DFT results

Q: What does DFT (r2SCAN) give for TcOF$_{2}$ (space group No. 9)?
A: The largest altermagnetic splitting between spin-up and spin-down bands is 0.11 eV, the mean altermagnetic spin-splitting energy ⟨ΔE⟩ is 0.023 eV and the stabilization energy of the best altermagnetic state over the best non-altermagnetic state is 5.6 meV per magnetic atom.

Q: What does DFT (r2SCAN) give for CuAgRbF₆ (space group C2/c, #15)?
A: The largest altermagnetic splitting between spin-up and spin-down bands is 0.13 eV, the mean altermagnetic spin-splitting energy ⟨ΔE⟩ is 0.031 eV and the stabilization energy of the best altermagnetic state over the best non-altermagnetic state is 10.4 meV per magnetic atom.

Q: What does r2SCAN+U+rVV10 give for KMnCl3 (space group Imma)?
A: The largest altermagnetic splitting between spin-up and spin-down bands is 0.08 eV, the mean altermagnetic spin-splitting energy ⟨ΔE⟩ is 0.013 eV and the stabilization energy of the best altermagnetic state over the best non-altermagnetic state is 10.1 meV per magnetic atom.

Q: What does DFT (r2SCAN) give for Fe$_{2}$CuTlS$_{4}$ (space group No. 8)?
A: The largest altermagnetic splitting between spin-up and spin-down bands is 0.44 eV, the mean altermagnetic spin-splitting energy ⟨ΔE⟩ is 0.085 eV and the stabilization energy of the best altermagnetic state over the best non-altermagnetic state is 0.0 meV per magnetic atom.

Task: estimate the DFT (r2SCAN) result for Mn3HF5 (space group Pmn21).
Answer: largest altermagnetic splitting between spin-up and spin-down bands 0.15 eV, mean altermagnetic spin-splitting energy ⟨ΔE⟩ 0.027 eV and stabilization energy of the best altermagnetic state over the best non-altermagnetic state 0.4 meV per magnetic atom

Q: What does r2SCAN+rVV10 give for K2MnTe2 (space group I-42d)?
A: The largest altermagnetic splitting between spin-up and spin-down bands is 0.11 eV and the stabilization energy of the best altermagnetic state over the best non-altermagnetic state is 14.2 meV per magnetic atom.

Task: estimate the r2SCAN+rVV10 result for Mn$_{4}$CBr$_{4}$ (space group No. 82).
Answer: largest altermagnetic splitting between spin-up and spin-down bands 0.32 eV, mean altermagnetic spin-splitting energy ⟨ΔE⟩ 0.043 eV and stabilization energy of the best altermagnetic state over the best non-altermagnetic state 2.0 meV per magnetic atom

Task: estimate the r2SCAN+U result for CrMnLiF$_{6}$ (space group No. 102).
Answer: largest altermagnetic splitting between spin-up and spin-down bands 0.22 eV, mean altermagnetic spin-splitting energy ⟨ΔE⟩ 0.039 eV and stabilization energy of the best altermagnetic state over the best non-altermagnetic state 0.5 meV per magnetic atom

Q: What does DFT (r2SCAN) give for Mn$_{2}$Na$_{2}$OSe$_{2}$ (space group No. 139)?
A: The largest altermagnetic splitting between spin-up and spin-down bands is 1.30 eV, the mean altermagnetic spin-splitting energy ⟨ΔE⟩ is 0.562 eV and the stabilization energy of the best altermagnetic state over the best non-altermagnetic state is 0.3 meV per magnetic atom.

Task: estimate the r2SCAN+U result for FeNi$_{2}$OF$_{5}$ (space group No. 31).
Answer: largest altermagnetic splitting between spin-up and spin-down bands 0.03 eV, mean altermagnetic spin-splitting energy ⟨ΔE⟩ 0.002 eV and stabilization energy of the best altermagnetic state over the best non-altermagnetic state 3.0 meV per magnetic atom

Task: estimate the r2SCAN+rVV10 result for Mn$_{2}$NiS$_{3}$ (space group No. 182).
Answer: largest altermagnetic splitting between spin-up and spin-down bands 0.49 eV, mean altermagnetic spin-splitting energy ⟨ΔE⟩ 0.078 eV and stabilization energy of the best altermagnetic state over the best non-altermagnetic state 35.0 meV per magnetic atom

Q: What does DFT (r2SCAN) give for perovskite CrYbO$_{3}$?
A: The largest altermagnetic splitting between spin-up and spin-down bands is 0.09 eV, the mean altermagnetic spin-splitting energy ⟨ΔE⟩ is 0.010 eV and the stabilization energy of the best altermagnetic state over the best non-altermagnetic state is 4.2 meV per magnetic atom.

Task: estimate the r2SCAN+U result for CrCaF$_{5}$ (space group No. 15).
Answer: largest altermagnetic splitting between spin-up and spin-down bands 0.07 eV, mean altermagnetic spin-splitting energy ⟨ΔE⟩ 0.013 eV and stabilization energy of the best altermagnetic state over the best non-altermagnetic state 0.0 meV per magnetic atom

Task: estimate the DFT (r2SCAN) result for CuFeS2 (space group I-42d).
Answer: largest altermagnetic splitting between spin-up and spin-down bands 0.15 eV and stabilization energy of the best altermagnetic state over the best non-altermagnetic state 66.5 meV per magnetic atom

Task: estimate the DFT (r2SCAN) result for RuOF$_{2}$ (space group No. 15).
Answer: largest altermagnetic splitting between spin-up and spin-down bands 0.21 eV, mean altermagnetic spin-splitting energy ⟨ΔE⟩ 0.040 eV and stabilization energy of the best altermagnetic state over the best non-altermagnetic state 0.6 meV per magnetic atom

Task: estimate the r2SCAN+rVV10 result for V$_{2}$PO$_{4}$N (space group No. 9).
Answer: largest altermagnetic splitting between spin-up and spin-down bands 0.21 eV, mean altermagnetic spin-splitting energy ⟨ΔE⟩ 0.036 eV and stabilization energy of the best altermagnetic state over the best non-altermagnetic state 0.6 meV per magnetic atom

Task: estimate the DFT (r2SCAN) result for Cu$_{2}$MnMgP$_{2}$ (space group No. 31).
Answer: largest altermagnetic splitting between spin-up and spin-down bands 0.26 eV, mean altermagnetic spin-splitting energy ⟨ΔE⟩ 0.064 eV and stabilization energy of the best altermagnetic state over the best non-altermagnetic state 2.6 meV per magnetic atom

Q: What does r2SCAN+U give for Mn2CrF6 (space group P21/c)?
A: The largest altermagnetic splitting between spin-up and spin-down bands is 0.03 eV, the mean altermagnetic spin-splitting energy ⟨ΔE⟩ is 0.009 eV and the stabilization energy of the best altermagnetic state over the best non-altermagnetic state is 2.7 meV per magnetic atom.

Task: estimate the r2SCAN+U result for LiCoF4 (space group I41md).
Answer: largest altermagnetic splitting between spin-up and spin-down bands 0.27 eV, mean altermagnetic spin-splitting energy ⟨ΔE⟩ 0.061 eV and stabilization energy of the best altermagnetic state over the best non-altermagnetic state 13.0 meV per magnetic atom

Q: What does r2SCAN+U give for FeNaCl$_{4}$ (space group No. 19)?
A: The largest altermagnetic splitting between spin-up and spin-down bands is 0.08 eV, the mean altermagnetic spin-splitting energy ⟨ΔE⟩ is 0.008 eV and the stabilization energy of the best altermagnetic state over the best non-altermagnetic state is 0.9 meV per magnetic atom.

Task: estimate the r2SCAN+U result for PbFe2O4 (space group Ama2).
Answer: largest altermagnetic splitting between spin-up and spin-down bands 0.15 eV, mean altermagnetic spin-splitting energy ⟨ΔE⟩ 0.025 eV and stabilization energy of the best altermagnetic state over the best non-altermagnetic state 82.8 meV per magnetic atom

Task: estimate the DFT (r2SCAN) result for Mn4O2I3Br (space group Amm2).
Answer: largest altermagnetic splitting between spin-up and spin-down bands 0.74 eV, mean altermagnetic spin-splitting energy ⟨ΔE⟩ 0.241 eV and stabilization energy of the best altermagnetic state over the best non-altermagnetic state 0.2 meV per magnetic atom

Q: What does DFT (r2SCAN) give for RbFeCl3 (space group I4/mcm)?
A: The largest altermagnetic splitting between spin-up and spin-down bands is 0.17 eV, the mean altermagnetic spin-splitting energy ⟨ΔE⟩ is 0.044 eV and the stabilization energy of the best altermagnetic state over the best non-altermagnetic state is -46.1 meV per magnetic atom.

Task: estimate the r2SCAN+U result for CsCoCl3 (space group P63/mmc).
Answer: largest altermagnetic splitting between spin-up and spin-down bands 0.05 eV and stabilization energy of the best altermagnetic state over the best non-altermagnetic state -0.2 meV per magnetic atom

Q: What does r2SCAN+U give for Fe2O(PO4) (space group C2/c)?
A: The largest altermagnetic splitting between spin-up and spin-down bands is 0.55 eV, the mean altermagnetic spin-splitting energy ⟨ΔE⟩ is 0.192 eV and the stabilization energy of the best altermagnetic state over the best non-altermagnetic state is 57.9 meV per magnetic atom.

Task: estimate the r2SCAN+U result for FeAsO4 (space group I41md).
Answer: largest altermagnetic splitting between spin-up and spin-down bands 0.69 eV, mean altermagnetic spin-splitting energy ⟨ΔE⟩ 0.140 eV and stabilization energy of the best altermagnetic state over the best non-altermagnetic state 7.9 meV per magnetic atom

Q: What does DFT (r2SCAN) give for FeMn$_{2}$S$_{3}$ (space group No. 182)?
A: The largest altermagnetic splitting between spin-up and spin-down bands is 0.85 eV, the mean altermagnetic spin-splitting energy ⟨ΔE⟩ is 0.151 eV and the stabilization energy of the best altermagnetic state over the best non-altermagnetic state is 39.9 meV per magnetic atom.

Q: What does DFT (r2SCAN) give for MnSeO$_{4}$ (space group No. 63)?
A: The largest altermagnetic splitting between spin-up and spin-down bands is 0.04 eV, the mean altermagnetic spin-splitting energy ⟨ΔE⟩ is 0.011 eV and the stabilization energy of the best altermagnetic state over the best non-altermagnetic state is 4.1 meV per magnetic atom.

Task: estimate the DFT (r2SCAN) result for FeSr$_{2}$LiN$_{2}$ (space group No. 136).
Answer: largest altermagnetic splitting between spin-up and spin-down bands 0.25 eV, mean altermagnetic spin-splitting energy ⟨ΔE⟩ 0.060 eV and stabilization energy of the best altermagnetic state over the best non-altermagnetic state 0.4 meV per magnetic atom

Q: What does r2SCAN+U+rVV10 give for CrCo$_{2}$Br$_{6}$ (space group No. 58)?
A: The largest altermagnetic splitting between spin-up and spin-down bands is 0.33 eV, the mean altermagnetic spin-splitting energy ⟨ΔE⟩ is 0.107 eV and the stabilization energy of the best altermagnetic state over the best non-altermagnetic state is 10.7 meV per magnetic atom.

Task: estimate the DFT (r2SCAN) result for CoKO$_{2}$ (space group No. 122).
Answer: largest altermagnetic splitting between spin-up and spin-down bands 0.04 eV and stabilization energy of the best altermagnetic state over the best non-altermagnetic state 144.3 meV per magnetic atom

Q: What does r2SCAN+U give for MnCoI$_{4}$ (space group No. 17)?
A: The largest altermagnetic splitting between spin-up and spin-down bands is 0.14 eV, the mean altermagnetic spin-splitting energy ⟨ΔE⟩ is 0.016 eV and the stabilization energy of the best altermagnetic state over the best non-altermagnetic state is 6.8 meV per magnetic atom.